First-principles data

GGA-PBEsol predicts that monoclinic (P21/c) Hf0.5Zr0.5O2 with La on 12.5% of the cation sites and compensating vacancies on 3.12% of the O sites (clamped to the polar phase's (001) plane at +2% biaxial strain, in its own lowest orientation, one quasi-random Hf14Zr14La4O62 cell) (remark: not checked against measurements) has a mean static permittivity (at fixed strain) of 20.6, a static permittivity normal to the film (at fixed strain, with its long axis in the film's plane and its twofold axis in the film's plane) of 23.0, a mean optical permittivity of 5.03, a lowest principal static permittivity (at fixed strain) of 17.9, a middle principal static permittivity (at fixed strain) of 20.9 and a highest principal static permittivity (at fixed strain) of 23.0. ωB97M-V//ωB97X-D3(BJ) gives gaseous P(SH) (name: (sulfanyl)phosphorus) (remark: not checked against measurements; a ground state's spin is unsure) a vertical ionization energy of 8.31 eV, an adiabatic ionization energy of 8.16 eV, a vertical electron affinity of 1.27 eV and an adiabatic electron affinity of 1.35 eV. RPBE//r²SCAN+rVV10 predicts that the etch step *Zr + *OH + HCl(g) + H2O(g) → *Zr-Cl + H2O(g) + H2O(g) (HCl turning OH into H2O, with H2O as the proton's relay) on hydroxylated monoclinic ZrO2(-111), with 4.5 bridging OH per nm² (1.33 nm² cell) (remark: not checked against measurements; a better way to the gas may need less; no saddle was found) has an overall barrier (largest rise from any state to a later one, desorption included) of 1.08 eV. r²SCAN gives cubic carbon (C) in Fd3̄m ([210] tensile deformation with full transverse and shear relaxation) (remark: this method missed its lab check; in r2SCAN an instability sets in before the peak) an ideal tensile strength (first peak of the true stress) of 129.6 GPa and a ratio of the ideal strength to the Young's modulus of 0.112. r²SCAN ΔSCF on r²SCAN+rVV10 geometries gives a C atom (in CH3In; bonded to 3 H and In) of reacted InMe3 (split into CH3In (on Ta) and 2 × CH3 (on Ta)) on bare cubic TaN(100), distorted (coverage 0.65 per nm²) (remark: its lab check passed, but had no case like this; the thin slab distorts; the surface is metastable, as it has a lower form; the slab is probably too thin, so it may be 0.4 eV off; other products may be lower; the hole is probably overscreened in this small cell; a charge-transfer final state, so the main line may lie higher) a core-level C 1s binding energy (from the Fermi level, calibrated to one measured line) of 284.52 eV. r²SCAN+rVV10 gives the reaction Si-N + HF → Si-F + H-N of one molecule with one Si-N bond in amorphous Si₄₄N₆₂H₂₆ (a model of SiN:H at 20 at.% H concentration) (at one 1.76 Å bond picked as typical, with the attacked Si bonded to 4 N, and the leaving N to 1 H and 2 Si at angles of 103° and 121° to the bond, with the molecule beside it, before it reacts) (remark: the glass is a bond-switching model) a distance from the attacked Si to the leaving N of 1.79 Å, a distance from the attacked Si to the molecule's F of 3.52 Å, a distance from the molecule's F to the transferred H of 1.00 Å and a distance from the leaving N to the transferred H of 1.53 Å. HISS gives gallium-site palladium in gallium mononitride (GaN) (net spin moment: 2 μB for charge -1, 1 μB for charge -2) (remark: this method missed its lab check) a transition level above valence band (-1/-2) of 3.30 eV and a transition level below conduction band (-1/-2) of 0.76 eV. TASK on r²SCAN geometries predicts that titanium-doped SnO₂ (P42/mnm) with [Ti_Sn] = 8.6×10²⁰ cm⁻³ (3.12% of that sublattice) (periodic charge-neutral doping, pristine r2SCAN lattice constants, SOC not included) (remark: not checked against measurements) has a shift of the valence band edge on doping (aligned at the host's cores) of 0.028 eV, a spectral weight kept by the valence band edge of 99 %, a share of the valence band edge on Ti of 0.0 %, a shift of the conduction band edge on doping (aligned at the host's cores) of 0.107 eV, a spectral weight kept by the conduction band edge of 96 % and a share of the conduction band edge on Ti of 0.4 %.